Calculated properties

Within r2SCAN with half a core hole, an O atom (neighbours Zn at 2.06 Å (which has 4 O), In at 2.07 Å (4 O), In at 2.09 Å (5 O)) in InGaZnO4 in a low-density amorphous state at 4.75 g/cm³ (quenched structure 4, no defects, broadening of 1 eV, energy axis shifted so the ZnO peak matches experiment) (remark: such values missed their lab check; a learned potential made the glass) is found to have an O K-edge absorption threshold (taken at a cross-section of 0.25 Mb) of 530.45 eV, a centroid energy of the O K-edge absorption spectrum between 528 and 548 eV of 538.46 eV, a 1st peak energy in O K-XANES (of 4 peaks) of 533.2 eV, a hν at the 2nd of 4 O K-edge absorption maxima of 538.9 eV, an O K-edge photoabsorption peak location (no. 3 of 4) of 541.5 eV and an energy of the 4th of 4 peaks in the oxygen K-edge X-ray absorption spectrum of 544.6 eV.
Within LAK with a full core hole on r2SCAN geometries, an O atom (neighbours Ga at 1.84 Å (which has 4 O), In at 2.15 Å (5 O), In at 2.18 Å (6 O)) in non-crystalline In-Ga oxide of metal composition In:Ga = 1:1 (quenched structure 3, no defects, broadening of 1 eV, energy axis shifted so the ZnO peak matches experiment) (remark: such values missed their lab check; a learned potential made the glass) is found to have an O K-edge absorption threshold (taken at a cross-section of 0.25 Mb) of 531.40 eV, a centroid energy of the O K-edge absorption spectrum between 528 and 548 eV of 538.40 eV, a 1st peak energy in O K-XANES (of 3 peaks) of 532.8 eV, a hν at the 2nd of 3 O K-edge absorption maxima of 536.0 eV and an O K-edge photoabsorption peak location (no. 3 of 3) of 541.6 eV.
An O atom (neighbours Ga at 1.84 Å (which has 4 O), Ga at 1.84 Å (4 O), Zn at 2.00 Å (4 O)) in a-In–Ga–Zn–O with cation ratio In:Ga:Zn = 1:3:2 (defect-free cell from quench 1, reconstructed into a lower-energy geometry, 1 eV spectral smearing, energy scale anchored to the experimental peak of ZnO) was studied in LAK with a full core hole on r2SCAN geometries (remark: such values missed their lab check; a learned potential made the glass), where its O K-edge absorption threshold (taken at a cross-section of 0.25 Mb) equals 532.55 eV, its centroid energy of the O K-edge absorption spectrum between 528 and 548 eV equals 538.57 eV, its 1st peak energy in O K-XANES (of 3 peaks) equals 534.9 eV, its hν at the 2nd of 3 O K-edge absorption maxima equals 536.8 eV and its O K-edge photoabsorption peak location (no. 3 of 3) equals 546.8 eV.
An O atom (neighbours Ga at 1.84 Å (which has 4 O), In at 2.10 Å (6 O), In at 2.17 Å (6 O); 2.51 Å from the defect) at an O vacancy (charge 0; the missing O was bonded to 1 In and 2 Ga; nearest metals Ga at 1.5 Å, In at 1.9 Å, Ga at 2.4 Å, Ga at 2.7 Å and Ga at 3.5 Å) in non-crystalline In-Ga oxide of metal composition In:Ga = 3:1 (smeared by 1 eV, energy axis anchored to the peak position measured for ZnO) was studied in LAK with a full core hole on r2SCAN geometries (remark: such values missed their lab check; a learned potential made the glass), where its O K-edge absorption threshold (taken at a cross-section of 0.25 Mb) equals 531.15 eV, its centroid energy of the O K-edge absorption spectrum between 528 and 548 eV equals 538.97 eV, its 1st peak energy in O K-XANES (of 5 peaks) equals 532.3 eV, its hν at the 2nd of 5 O K-edge absorption maxima equals 536.3 eV, its O K-edge photoabsorption peak location (no. 3 of 5) equals 538.5 eV and its energy of the 4th of 5 peaks in the oxygen K-edge X-ray absorption spectrum equals 542.4 eV.
An O atom (neighbours Ga at 1.89 Å (which has 5 O), Zn at 2.06 Å (5 O), In at 2.10 Å (6 O), In at 2.12 Å (5 O)) in a-In–Ga–Zn–O with cation ratio In:Ga:Zn = 5:1:3 (quenched structure 3, no defects, broadening of 1 eV, energy axis shifted so the ZnO peak matches experiment) was studied in LAK with a full core hole on r2SCAN geometries (remark: such values missed their lab check; a learned potential made the glass), where its O K-edge absorption threshold (taken at a cross-section of 0.25 Mb) equals 532.31 eV, its centroid energy of the O K-edge absorption spectrum between 528 and 548 eV equals 539.03 eV, its 1st peak energy in O K-XANES (of 3 peaks) equals 534.7 eV, its hν at the 2nd of 3 O K-edge absorption maxima equals 541.0 eV and its O K-edge photoabsorption peak location (no. 3 of 3) equals 543.3 eV.
An O atom (of a hydroxyl; neighbours Ga at 2.01 Å (which has 4 O), Zn at 2.07 Å (4 O), In at 2.27 Å (5 O); H at 1.013 Å; 1.01 Å from the defect) at interstitial H (charge +1; as a hydroxyl; nearest metals Ga at 2.4 Å, In at 2.6 Å, In at 2.6 Å, Zn at 2.7 Å and Zn at 2.9 Å) in a-In–Ga–Zn–O with cation ratio In:Ga:Zn = 1:3:6 (smeared by 1 eV, energy axis anchored to the peak position measured for ZnO) was studied in LAK with a full core hole on r2SCAN geometries (remark: such values missed their lab check; a learned potential made the glass), where its O K-edge absorption threshold (taken at a cross-section of 0.25 Mb) equals 533.55 eV, its centroid energy of the O K-edge absorption spectrum between 528 and 548 eV equals 539.69 eV, its 1st peak energy in O K-XANES (of 2 peaks) equals 535.3 eV and its hν at the 2nd of 2 O K-edge absorption maxima equals 538.9 eV.
An O atom (of a hydroxyl; neighbours Zn at 2.02 Å (which has 4 O), In at 2.25 Å (5 O), In at 2.40 Å (5 O); H at 0.992 Å; 0.99 Å from the defect) at interstitial H (charge +1; as a hydroxyl; nearest metals Zn at 2.5 Å, In at 2.6 Å, Ga at 2.6 Å, In at 2.7 Å and In at 3.0 Å) in amorphous In-Ga-Zn oxide (In:Ga:Zn = 4:1:1) (1 eV broadening, energy scale calibrated to ZnO's measured peak) was studied in r2SCAN with half a core hole (remark: such values missed their lab check; a learned potential made the glass), where its O K-edge absorption threshold (taken at a cross-section of 0.25 Mb) equals 533.38 eV, its centroid energy of the O K-edge absorption spectrum between 528 and 548 eV equals 539.81 eV, its 1st peak energy in O K-XANES (of 2 peaks) equals 535.4 eV and its hν at the 2nd of 2 O K-edge absorption maxima equals 539.6 eV.
An O atom (neighbours Ga at 1.86 Å (which has 4 O), Ga at 2.04 Å (5 O), Zn at 2.12 Å (4 O), In at 2.24 Å (6 O)) in a-In–Ga–Zn–O with cation ratio In:Ga:Zn = 2:1:2 (quenched structure 2, no defects, broadening of 1 eV, energy axis shifted so the ZnO peak matches experiment) was studied in LAK with a full core hole on r2SCAN geometries (remark: such values missed their lab check; a learned potential made the glass), where its O K-edge absorption threshold (taken at a cross-section of 0.25 Mb) equals 532.63 eV, its centroid energy of the O K-edge absorption spectrum between 528 and 548 eV equals 538.69 eV, its 1st peak energy in O K-XANES (of 2 peaks) equals 534.8 eV and its hν at the 2nd of 2 O K-edge absorption maxima equals 541.9 eV.
An O atom (neighbours Zn at 1.97 Å (which has 4 O), Zn at 2.00 Å (4 O), Zn at 2.02 Å (5 O), In at 2.11 Å (6 O)) in non-crystalline In-Zn oxide of metal composition In:Zn = 1:3 (quenched structure 1, no defects, broadening of 1 eV, energy axis shifted so the ZnO peak matches experiment) was studied in r2SCAN with half a core hole (remark: such values missed their lab check; a learned potential made the glass), where its O K-edge absorption threshold (taken at a cross-section of 0.25 Mb) equals 531.79 eV, its centroid energy of the O K-edge absorption spectrum between 528 and 548 eV equals 538.83 eV, its 1st peak energy in O K-XANES (of 3 peaks) equals 535.9 eV, its hν at the 2nd of 3 O K-edge absorption maxima equals 537.9 eV and its O K-edge photoabsorption peak location (no. 3 of 3) equals 543.9 eV.
An O atom (neighbours Zn at 2.00 Å (which has 4 O), In at 2.10 Å (5 O), In at 2.11 Å (6 O), Zn at 2.13 Å (4 O); 2.59 Å from the defect) at an O vacancy (charge 0; the missing O was bonded to 2 In and 2 Zn; nearest metals In at 1.4 Å, Zn at 2.2 Å, Zn at 2.6 Å, Zn at 2.6 Å and In at 2.7 Å) in a-In–Ga–Zn–O with cation ratio In:Ga:Zn = 5:1:6 (smeared by 1 eV, energy axis anchored to the peak position measured for ZnO) was studied in r2SCAN with a full core hole (remark: such values missed their lab check; a learned potential made the glass), where its O K-edge absorption threshold (taken at a cross-section of 0.25 Mb) equals 531.47 eV, its centroid energy of the O K-edge absorption spectrum between 528 and 548 eV equals 538.72 eV, its 1st peak energy in O K-XANES (of 3 peaks) equals 534.2 eV, its hν at the 2nd of 3 O K-edge absorption maxima equals 539.2 eV and its O K-edge photoabsorption peak location (no. 3 of 3) equals 545.9 eV.
Within r2SCAN with half a core hole, an O atom (neighbours Ga at 1.85 Å (which has 4 O), Ga at 1.97 Å (5 O), Ga at 2.13 Å (6 O)) in amorphous Ga2O3 (a-Ga2O3) (quenched structure 3, no defects, broadening of 1 eV, energy axis shifted so the ZnO peak matches experiment) (remark: such values missed their lab check; a learned potential made the glass) is found to have an O K-edge absorption threshold (taken at a cross-section of 0.25 Mb) of 532.77 eV, a centroid energy of the O K-edge absorption spectrum between 528 and 548 eV of 538.93 eV, a 1st peak energy in O K-XANES (of 3 peaks) of 534.7 eV, a hν at the 2nd of 3 O K-edge absorption maxima of 538.6 eV and an O K-edge photoabsorption peak location (no. 3 of 3) of 540.9 eV.
An O atom (neighbours Zn at 1.91 Å (which has 4 O), Zn at 2.05 Å (5 O), In at 2.13 Å (6 O)) in a-In–Ga–Zn–O with cation ratio In:Ga:Zn = 4:2:3 (quenched structure 4, no defects, broadening of 1 eV, energy axis shifted so the ZnO peak matches experiment) was studied in r2SCAN with half a core hole (remark: such values missed their lab check; a learned potential made the glass), where its O K-edge absorption threshold (taken at a cross-section of 0.25 Mb) equals 531.09 eV, its centroid energy of the O K-edge absorption spectrum between 528 and 548 eV equals 538.57 eV and its energy position E_max of the only O K-edge XAS maximum equals 534.7 eV.
An O atom (of a hydroxyl; neighbours Zn at 2.14 Å (which has 5 O), In at 2.15 Å (6 O), In at 2.57 Å (6 O); H at 0.979 Å; 0.98 Å from the defect) at interstitial H (charge +1; as a hydroxyl; nearest metals Zn at 2.4 Å, In at 2.5 Å, In at 2.7 Å, Ga at 3.0 Å and In at 3.0 Å) in a-In–Ga–Zn–O with cation ratio In:Ga:Zn = 3:1:2 (smeared by 1 eV, energy axis anchored to the peak position measured for ZnO) was studied in r2SCAN with half a core hole (remark: such values missed their lab check; a learned potential made the glass), where its O K-edge absorption threshold (taken at a cross-section of 0.25 Mb) equals 533.19 eV, its centroid energy of the O K-edge absorption spectrum between 528 and 548 eV equals 539.72 eV, its 1st peak energy in O K-XANES (of 3 peaks) equals 535.0 eV, its hν at the 2nd of 3 O K-edge absorption maxima equals 540.8 eV and its O K-edge photoabsorption peak location (no. 3 of 3) equals 546.8 eV.
An O atom (neighbours Ga at 1.80 Å (which has 4 O), In at 2.14 Å (6 O), In at 2.15 Å (5 O)) in amorphous In-Ga-Zn oxide (In:Ga:Zn = 1:2:1) (defect-free, quenched sample 1, 1 eV broadening, energy scale calibrated to ZnO's measured peak) was studied in r2SCAN with half a core hole (remark: such values missed their lab check; a learned potential made the glass), where its O K-edge absorption threshold (taken at a cross-section of 0.25 Mb) equals 531.89 eV, its centroid energy of the O K-edge absorption spectrum between 528 and 548 eV equals 538.56 eV, its 1st peak energy in O K-XANES (of 2 peaks) equals 535.1 eV and its hν at the 2nd of 2 O K-edge absorption maxima equals 539.6 eV.
Within r2SCAN with a full core hole, an O atom (neighbours Ga at 1.82 Å (which has 4 O), Zn at 1.94 Å (4 O), In at 2.10 Å (5 O)) in a-In–Ga–Zn–O with cation ratio In:Ga:Zn = 1:1:2 (quenched structure 2, no defects, broadening of 1 eV, energy axis shifted so the ZnO peak matches experiment) (remark: such values missed their lab check; a learned potential made the glass) is found to have an O K-edge absorption threshold (taken at a cross-section of 0.25 Mb) of 532.03 eV, a centroid energy of the O K-edge absorption spectrum between 528 and 548 eV of 538.50 eV, a 1st peak energy in O K-XANES (of 2 peaks) of 536.3 eV and a hν at the 2nd of 2 O K-edge absorption maxima of 540.2 eV.
An O atom (neighbours In at 1.99 Å (which has 5 O), In at 2.06 Å (6 O), In at 2.11 Å (6 O)) in amorphous In2O3 (a-In2O3) (quenched structure 3, no defects, broadening of 1 eV, energy axis shifted so the ZnO peak matches experiment) was studied in r2SCAN with half a core hole (remark: such values missed their lab check; a learned potential made the glass), where its O K-edge absorption threshold (taken at a cross-section of 0.25 Mb) equals 531.51 eV, its centroid energy of the O K-edge absorption spectrum between 528 and 548 eV equals 538.74 eV, its 1st peak energy in O K-XANES (of 5 peaks) equals 533.3 eV, its hν at the 2nd of 5 O K-edge absorption maxima equals 536.0 eV, its O K-edge photoabsorption peak location (no. 3 of 5) equals 537.9 eV and its energy of the 4th of 5 peaks in the oxygen K-edge X-ray absorption spectrum equals 539.8 eV.
Within r2SCAN with half a core hole, an O atom (of a hydroxyl; neighbours Zn at 2.04 Å (which has 5 O), Zn at 2.05 Å (4 O), In at 2.14 Å (5 O); H at 0.991 Å; 0.99 Å from the defect) at interstitial H (charge +1; as a hydroxyl; nearest metals In at 2.5 Å, Zn at 2.5 Å, Zn at 2.5 Å, Zn at 2.7 Å and In at 2.8 Å) in a-In–Ga–Zn–O with cation ratio In:Ga:Zn = 1:1:4 (smeared by 1 eV, energy axis anchored to the peak position measured for ZnO) (remark: such values missed their lab check; a learned potential made the glass; includes a lasting rearrangement of the glass) is found to have an O K-edge absorption threshold (taken at a cross-section of 0.25 Mb) of 533.82 eV, a centroid energy of the O K-edge absorption spectrum between 528 and 548 eV of 540.27 eV, a 1st peak energy in O K-XANES (of 3 peaks) of 536.6 eV, a hν at the 2nd of 3 O K-edge absorption maxima of 540.3 eV and an O K-edge photoabsorption peak location (no. 3 of 3) of 546.3 eV.